[MACE-MPA-0 (machine-learned potential)] orthorhombic Mg3Zn5S3O2SeTe2 (Pmm2) (remark: doubtful: the cell and its end members may not have kept one structure): alloy formation enthalpy from the Pmm2 parent compounds Zn8S3O2SeTe2 and Mg8S3O2SeTe2 = -24.79 meV/atom
[PBEsol] CrMn2Si (Fm-3m), (110) surface, 9.8 Å film (remark: doubtful): average nearest-neighbor distance = 2.367 Å, film thickness t from the outermost nuclear positions = 8.134 Å, minimum nearest-neighbour distance = 2.327 Å
[WC] triclinic ZnIn3AsTe4 (P1), Al substituting for Zn (AlZn), sublattice concentration 1/4 (remark: doubtful: it includes the strain energy of another functional's geometry): substitution energy E_sub = 0.20 eV
[HISS] Sc2IrCo (Fm-3m), (110) surface, 4.4 Å film: density of states N(E) averaged over approximately E_F ± 0.2 eV = 0.539 states/eV per atom, spin polarization near the Fermi level = 8.04 %, largest atomic spin magnetic moment = 1.858 Bohr magnetons
[HISS] (11-20) trigonal Co2BiO6 surface (P-31m), 4.9 Å thin film: largest atomic spin magnetic moment = 1.115 Bohr magnetons
[r2SCAN+rVV10] trigonal Ba3RuCu2O9 (P-3m1): density of states N(E) averaged over approximately E_F ± 0.4 eV = 0.404 states/eV per atom, spin polarization near the Fermi level = 57.62 %, largest atomic spin magnetic moment = 0.938 Bohr magnetons
[HSE06] (11-20) trigonal Ba2MgSn6 surface (P-3m1), 10.4 Å thin film: calculated bandgap energy = 0.00 eV
[HSE06] tetragonal AgIn5S4Se4 (P-42m): calculated largest gap near E_F = 1.228 eV, calculated energy gap between occupied and unoccupied states = 1.228 eV